Computed values

cubic Ba₂TlTaO₆ in #225, uniaxial [001] strain of +1.6%, laterally clamped / PBEsol / strain energy per atom: 2.617 meV/atom / uniaxial stress (+ tensile, − compressive): 3.437 GPa
trigonal InAl₂NAs₂ in #156, -1.5% biaxial strain parallel to (0001), zero out-of-plane strain / PET-OMat-S (machine-learned potential) / strain energy per atom: 5.594 meV/atom / average in-plane stress (tensile positive): -2.957 GPa